Simulation summary

crystal & space group & case & functional & remark & result \\
\hline
Fe14GaMn & Pm-3m & - & r²SCAN & - & elastic shear modulus 84 GPa; Young's modulus E 214 GPa \\
Cd3Sc & P63/mmc & - & r²SCAN & - & calculated Eg 0.00 eV \\
ThFe5 & P6/mmm & (10-10) surface & r²SCAN & - & surface energy per unit area 1.89 J m⁻² \\
TaW4 & R-3m & - & r²SCAN & - & ΔEf -0.08 eV atom⁻¹ \\
niobium iridium tetratelluride & P2/m & (10-2)-oriented surface & r²SCAN+rVV10 & perhaps lowered by a distortion & surface energy per unit area 0.18 J m⁻² \\
As4BeMgSn2 & I-4 & start: r²SCAN & G₀W₀@r²SCAN & - & minimum direct gap from r²SCAN-based G₀W₀ 1.41 eV; offset of the smallest direct gap above the band gap in G0W0 starting from r2SCAN 0.00 eV \\
OPrS & Cmce & gap: HSE06, wavelength: 589, thickness: 500 & r²SCAN with independent particles and HSE06's gap, at long wavelengths & - & long-wavelength refractive index (IPA) 2.28; IPA birefringence Δn(0) in the static limit 0.232 \\
CdCuGaS3 & P-4 & - & r²SCAN & - & crystal density 4.58 g cm⁻³; decomposition energy ΔEd (compound minus competing phases) 25 meV/atom; atomisation energy per atom 3.50 eV atom⁻¹ \\